DFT results

amorphous HfO2, initial OH coverage 6.7 nm⁻², adsorbed HCl amount 0.8 nm⁻², 1.20 nm² cell / RPBE//r²SCAN+rVV10 (remark: a rebuilt layer, which a real surface needn't reach; one patch of a glass that a learned potential made) / shift of the vacuum level from the unmodified surface (against the potential deep in the slab): 0.29 eV